DFT results

Q: What does TASK give for Al2GaP2As (P3m1) (-1.5% (10-10) biaxial strain)?
A: The computed lowest direct bandgap is 2.616 eV.

Q: What does MACE-MPA-0 (machine-learned potential) give for CdCo2SiO6 (P-3m1) (remark: doubtful: it relaxed to a cell whose proportions differ from the given one's by over 8%)?
A: The average volume per atom is 11 Å³ per atom.

Task: estimate the RPBE result for MnFeCoNi (Pmm2).
Answer: net magnetization 0.0 Bohr magnetons per atom
Measurements on MnFeCoNi (fcc, Fm-3m) find a saturation moment per atom of 0.19 μB (as-cast, not at 0 K).

Q: What does DFT-r2SCAN give for MoReTe4 (P-6m2)?
A: The net magnetization is 0.2 Bohr magnetons per atom.

Q: What does DFT-PBE give for ordered Mg0.5Zn0.5O (P3m1) (uniaxial [0001] strain of -3%, laterally clamped)?
A: The mean nearest-neighbour distance is 1.978 Å, the shortest bond length from O to its first coordination sphere is 1.969 Å and the longest O bond length in the first coordination shell is 1.996 Å.

Q: What does DFT-PBEsol give for MnCoSn2O6 (R3)?
A: The near-Fermi-level density of states (DOS, window half-width ≈ 0.2 eV) is 0.613 states/eV per atom, the DOS spin polarization near EF is 96.97 % and the largest on-site spin moment is 4.222 μB.

Q: What does WC give for ZrSiO4 (Cmmm) (fixed ZrGeO4 cell)?
A: The conduction-band effective mass is 0.49 m_0.

Q: What does B3LYP give for BaF2 (Fm-3m) (fixed SrF2 cell)?
A: The computed bandgap energy is 9.8 eV.
When unstrained BaF2 (phase not stated) is measured, the band gap is 10.75 eV (4.2 K, direct, from n = 1, 2 exciton series extrapolation, exciton series in ε2).

Q: What does DFT-PBE give for Ag3NbS4 (P-43m)?
A: The average volume per atom is 28 Å³ per atom.

Task: estimate the DFT-PBEsol result for Sr2TiSnO6 (I4/m) (under uniaxial strain of -0.8% in the [100] direction).
Answer: lowest optical-branch frequency at the BZ center (negative for an imaginary mode) -36.10 1/cm

Q: What does DFT-PBE give for B1 LuTe?
A: The c44 is 1.07 GPa and the polycrystalline Poisson's ratio ν (Hill average) is 0.384.

Q: What does rev-vdW-DF2 give for ordered Al0.75Ga0.25N (Pm)?
A: The enthalpy of formation is -1.4 eV per atom.